Simulation summary

Interstitial H in CdBeTe2 [#33] was studied in r²SCAN+rVV10, where its lattice volume expansion due to a single hydrogen interstitial equals 1.3 Å3 and its change in total magnetic moment of the cell on adding one H atom equals 0.00 μB.
Interstitial H in RbFe2P2 [#139] was studied in DFT-r2SCAN, where its lattice volume expansion due to a single hydrogen interstitial equals -1.0 Å3 and its change in total magnetic moment of the cell on adding one H atom equals 0.00 μB.
Within DFT-r2SCAN, interstitial H in ThSi2-type YSi2 [I41/amd] is found to have a lattice volume expansion due to a single hydrogen interstitial of 2.2 Å3 and a change in total magnetic moment of the cell on adding one H atom of 0.00 μB.
Within DFT-r2SCAN, interstitial H in CaCuIn5 [#123] is found to have a lattice volume expansion due to a single hydrogen interstitial of 8.1 Å3 and a change in total magnetic moment of the cell on adding one H atom of 0.00 μB.